{"formula": "clean GaN(10-10)", "case": "Al atom (bonded to 3 Cl, and to 2 N and Ga of the surface) of intact adsorbed AlCl3, coverage 1.01 per nm²", "xc": "r2SCAN on r2SCAN+rVV10 geometries", "remark": "at best metastable, as a reacted form is lower", "ground-state Bader charge of Al [e]": 2.41, "final-state Bader charge of Al, including the core-hole charge [e]": 2.47, "adsorbate's uptake of Bader electrons in response to core ionisation (overstates the charge transfer)": 0.46}
{"formula": "bare Al(111)", "case": "surface Al atom (bonded to 9 Al, and to F of the adsorbate; 0.2 Å above the adsorbate-free surface's top heavy atom; one of 2 alike) beside the adsorbed product of the step WF5* → WF4* + F* (earlier: WF6 dissociates at its bond to F), coverage 0.91 per nm²", "xc": "r2SCAN on r2SCAN+rVV10 geometries", "remark": "not fully relaxed in its magnetic state; may be in another magnetic state; the product may have lower forms", "ground-state Bader charge of Al [e]": 0.81, "final-state Bader charge of Al, including the core-hole charge [e]": -0.51, "difference between the highest and lowest initial-state Al 2p3/2 shifts of like atoms [eV]": 0.16}